Simulation summary

crystal	case	functional	remark	result
reaction AlH2(Cp)* → AlH2* + (Cp)* on Al-terminated D023-ZrAl3(110)	-	optB88-vdW//rev-vdW-DF2	this method puts whole depositions too far uphill	reaction energy (each species adsorbed separately) 0.40 eV
bare GaAs(110) surface	reaction PH3(g) → PH2* + H* (dissociative adsorption; PH2 goes to the In atom and H to the As atom) at two bonded surface atoms (bare In and bare As), 1.35 nm² cell	RPBE//r2SCAN+rVV10	not checked against measurements	reaction energy (from the separated reactants to the product) 0.06 eV
the reaction cyclo[C(CH3)(O)CHCHCHCH]* → (MeCp)* + O* on Rh(100)	-	rev-vdW-DF2	not checked against measurements	reaction energy (each species adsorbed separately) -0.72 eV
fluorinated (-111) surface of monoclinic HfO2 with 18.3 F atoms per nm²	ligand transfer F* + TiCl4 → Cl* + TiFCl3, which hands Cl to a top Hf atom (originally bonded to 5 F and 3 O; already with 2 Cl in place of as many F; already 2.8 Å from its original site), 1.31 nm² cell	HSE06-D3(BJ)//r2SCAN+rVV10	not checked against measurements; the starting surface has a lower form; the surface is metastable, as it has a lower form	reaction energy (from the separated reactants to the separated products) 0.18 eV; reaction energy (from the separated reactants to the adsorbed products, before desorption) 0.33 eV; reaction energy (from the separated reactants to the separated products, in the surface's lowest form found) -0.10 eV
Ge(111) surface with each topmost Ge atom bonded to one H atom	etch step (*Ge)Ge(OH)3 + H2O(g) → *GeH + Ge(OH)4(g) (H2O breaking the last Ge-Ge back bond; once the site has reacted with 2 H2O), 1.25 nm² cell	r2SCAN+rVV10	not checked against measurements; may include the relief of strain in an etched pit	reaction energy (from the separated reactants to the separated products) 0.01 eV; reaction energy (from the separated reactants to the adsorbed products, before desorption) -0.41 eV; desorption energy of the gaseous product 0.42 eV
reaction Hf(NH2)Cp2Cl* → HfCp2Cl* + NH2* on Hf/N-terminated HfN(100)	-	optB88-vdW//rev-vdW-DF2	this method puts whole depositions too far uphill	reaction energy (each species adsorbed separately) 0.50 eV
non-crystalline Si3N4 with surface concentrations [NH2] = 4.3 nm⁻² and [NH] = 4.3 nm⁻²	etch step (*N)3Si(OH) + H2O(g) → (*N)2Si(OH)2 + *NH (H2O breaking the Si-N back bond), at the Si that starts bonded to O at 1.65, N at 1.73, N at 1.78 and N at 1.79 Å, whose 1.79 Å bond breaks, 1.16 nm² cell	RPBE//r2SCAN+rVV10	not checked against measurements; its edge-sharing tetrahedra may be unusually reactive; one patch of a glass that a learned potential made; one site of one small amorphous model; the surface is metastable, as it has a lower form	reaction energy (from the separated reactants to the product) -1.13 eV
vitreous MgSiO3	reaction Mg-O + NH3 → Mg-NH2 + H-O of one molecule with one Mg-O bond, at one 2.09 Å bond picked as typical, with the attacked Mg bonded to 5 O, and the leaving O to 1 Si and 3 Mg at angles of 91°, 95° and 104° to the bond	r2SCAN+rVV10	this method missed its lab check on reaction energies; a learned potential made the glass; other bonds change too; the search is unsure in glasses with a metal	reaction energy (from the free gas and the empty glass, negative if favourable) 2.16 eV
hydroxylated alpha-Al2O3 (0001) surface with 15.3 bridging OH groups per square nanometre	reaction O-H* + (O)2BCl* → (O)3B* + HCl (later ligand exchange; following O-H* + BCl3 → O-BCl2* + HCl and then O-H* + O-BCl2* → (O)2BCl* + HCl; the grafted B is bonded to two O and one OH of the surface), 1.37 nm² cell	HSE06-D3(BJ)//r2SCAN+rVV10	not checked against measurements	reaction energy (to the separated products) 0.43 eV; reaction energy (to the adsorbed products, before desorption) -0.12 eV; desorption energy of the gaseous product 0.55 eV
reaction PtO(Cp)* → PtO* + (Cp)* on Pt(111)	-	r2SCAN+rVV10//rev-vdW-DF2	this method puts whole depositions too far uphill; an adsorbate's ring lies on the surface, and has nearly left its metal	reaction energy (each species adsorbed separately) -0.16 eV
Si(110) surface with each topmost Si atom bonded to one H atom	etch step (*Si)(*SiH)SiF2 + F2(g) → (*SiH)SiF3 + *SiF (F2 breaking the Si-Si back bond; once the site has reacted with 1 HF), 1.25 nm² cell	RPBE//r2SCAN+rVV10	not checked against measurements	reaction energy (from the separated reactants to the product) -7.99 eV
decomposition of CH3OH* to CH3O* and H* on the Sc/Si-terminated (010) surface of ScSi indexed with c < a < b	-	rev-vdW-DF2	not checked against measurements	reaction energy (each species adsorbed separately) -1.29 eV
the reaction CH2C(CH2)NCHCHN* → CH2C(CH2)N* + CHCHN* on Al-terminated NiAl(100)	-	rev-vdW-DF2	not checked against measurements	reaction energy (each species adsorbed separately) -1.55 eV
elementary step *MoOCl4 → *MoCl4 + *O on tetragonal-phase MoSi2(110) with mixed Mo/Si termination	-	optB88-vdW//rev-vdW-DF2	this method puts whole depositions too far uphill	reaction energy (each species adsorbed separately) -0.80 eV
5-fold site on the GaF3(01-12) surface	ligand transfer F* + GeCl4 → Cl* + GeFCl3, which hands Cl to a top Ga atom (originally bonded to 5 F), 2.01 nm² cell	ωB97M-V//r2SCAN+rVV10	not checked against measurements; the ligand ends on another atom	reaction energy (from the separated reactants to the separated products) -0.16 eV; desorption energy of the gaseous product 0.64 eV
the reaction SiH4* + Cl* → SiH3* + HCl* on Si-terminated TaSi2(10-12) precovered with 9.2 Cl per nm²	1.53 nm² cell	RPBE//rev-vdW-DF2	not checked against measurements; the surface itself rearranges; an adsorbed state may be short-lived; the layer rearranges into a higher form than its reference, and a lower one may exist; the layer has a lower arrangement that the search missed; may include a further rebuilding of the surface; the layer is metastable	reaction energy (each species adsorbed separately) 1.07 eV
Co(tmeda)Cl2* + SiI3* → Co(tmeda)Cl* + SiClI3* on Si-terminated CoSi2(111)	tmeda: tetramethylethylenediamine	optB88-vdW//rev-vdW-DF2	this method puts whole depositions too far uphill	reaction energy (each species adsorbed separately) 0.43 eV
amorphous SiO_x (x = 1.75) in a supercell of composition Si40O70	reaction Si-O + HCl → Si-Cl + H-O of one molecule with one Si-O bond, mean over 3 typical bonds	PBE0-D3(BJ) on r2SCAN+rVV10 geometries	the same calculation in r2SCAN+rVV10 missed its lab check on reaction energies; the glass is a bond-switching model	reaction energy (from the free gas and the empty glass, negative if favourable) 1.04 eV
bare m-WO3(001)	reaction H2 → H* + H* (dissociative adsorption), 1.08 nm² cell	r2SCAN+rVV10	not checked against measurements; charge probably enters the slab's conduction band, so it's sensitive to the k-mesh and method	reaction energy (from the separated reactants to the product, at the best site found) -0.45 eV
amorphous Nb2O5	reaction Nb-O + H2S → Nb-SH + H-O of one molecule with one Nb-O bond, at one 1.83 Å bond picked for a low product, with the attacked Nb bonded to 5 O, and the leaving O to 2 Nb at an angle of 109° to the bond	r2SCAN+rVV10	this method missed its lab check on reaction energies; a learned potential made the glass; other bonds change too; the search is unsure in glasses with a metal; the attacked bond doesn't fully break	reaction energy (from the free gas and the empty glass, negative if favourable) -0.70 eV
hydroxylated hexagonal La2O3(0001), with 10.0 OH per nm²	reaction O-H* + O-AlCl2* → (O)2AlCl* + HCl (later ligand exchange; following O-H* + AlCl3 → O-AlCl2* + HCl; the grafted Al is bonded to one O and one OH of the surface), 1.20 nm² cell	RPBE//r2SCAN+rVV10	not checked against measurements; the initial surface has a lower form	reaction energy (to the separated products) 1.08 eV
vitreous GeSe	reaction Ge-Ge + H2 → Ge-H + H-Ge of one molecule with one Ge-Ge bond, at one 2.7 Å bond picked for a low transition state, with the attacked Ge bonded to 3 Se and 1 Ge, and the leaving Ge to 2 Se and 2 Ge at angles of 101°, 113° and 127° to the bond	r2SCAN+rVV10	this method missed its lab check on reaction energies; a learned potential made the glass; other bonds change too	reaction energy (from the free gas and the empty glass, negative if favourable) 0.49 eV
hydrogenated amorphous silicon, with 10% H (modelled as H12Si108)	reaction Si-H + HCl → Si-Cl + H2 of one molecule with one Si-H bond, at one 1.5 Å bond picked for a low product, with the attacked Si bonded to 1 H and 3 Si, and the leaving H to 1 Si	PBE0-D3(BJ) on r2SCAN+rVV10 geometries	the same calculation in r2SCAN+rVV10 missed its lab check on reaction energies; a learned potential made the glass; some cells of the glass have a lower form	reaction energy (from the free gas and the empty glass, with the by-product removed to the gas, negative if favourable) -0.90 eV
Hf(CH3)2* dissociation to Hf(CH2)(CH3)* + H* over Si-terminated HfSi(210) (lattice constants b < c < a)	-	rev-vdW-DF2	this method puts whole depositions too far uphill	reaction energy (each species adsorbed separately) 0.41 eV
the reaction RuCl4* + Al* → RuCl3* + AlCl* on Al/Ru-terminated RuAl(110)	-	rev-vdW-DF2	this method puts whole depositions too far uphill	reaction energy (each species adsorbed separately) -0.03 eV
reaction Ti(N(CH3)2)2(NH3)(Cp)* → Ti(N(CH3)2)(NH3)(Cp)* + N(CH3)2* on N/Ti-terminated TiN(100)	-	r2SCAN+rVV10//rev-vdW-DF2	this method puts whole depositions too far uphill	reaction energy (each species adsorbed separately) -0.36 eV
vitreous ZnSnO3	reaction Zn-O + NH3 → Zn-NH2 + H-O of one molecule with one Zn-O bond, mean over 3 typical bonds	r2SCAN+rVV10	this method missed its lab check on reaction energies; a learned potential made the glass; the search is unsure in glasses with a metal; at some sites it includes a lasting rearrangement of the glass; at some sites the energy may include a settling of the glass	reaction energy (from the free gas and the empty glass, negative if favourable) 1.08 eV
reaction Ru(acac)2(CO)2* + O* → Ru(acac)2(CO)* + CO2* on Ru(10-15)	acac: acetylacetonate	optB88-vdW//rev-vdW-DF2	this method puts whole depositions too far uphill	reaction energy (each species adsorbed separately) -1.19 eV
bare Ir(111)	reaction W(CO)6 → W(CO)5* + CO* (dissociative adsorption), 1.02 nm² cell	RPBE//r2SCAN+rVV10	not checked against measurements; other bonds change too	reaction energy (from the separated reactants to the product) -0.49 eV
amorphous Al3O3N	reaction Al-O + HCl → Al-Cl + H-O of one molecule with one Al-O bond, at one 1.76 Å bond picked as typical, with the attacked Al bonded to 2 O and 2 N, and the leaving O to 3 Al at angles of 93° and 137° to the bond	PBE0-D3(BJ) on r2SCAN+rVV10 geometries	the same calculation in r2SCAN+rVV10 missed its lab check on reaction energies; a learned potential made the glass; other bonds change too; the search is unsure in glasses with a metal; the attacked bond doesn't fully break	reaction energy (from the free gas and the empty glass, negative if favourable) 1.64 eV
the reaction Si3H8* → SiH3SiH2* + SiH3* on Ni/Si-terminated NiSi(111) precovered with 1.7 CH2CHCH2 per nm²	1.16 nm² cell	RPBE//rev-vdW-DF2	not checked against measurements	reaction energy (each species adsorbed separately) -1.27 eV
SiCH3* + H* → CH4* + Si* on Mo5Si3 (110), Si-terminated surface	-	r2SCAN+rVV10//rev-vdW-DF2	not checked against measurements	reaction energy (each species adsorbed separately) 0.96 eV